{"formula": "WSeTe", "case": "sheet, on the lattice of TiSeTe", "xc": "DFT (LDA)", "ionisation energy [eV]": 5.25}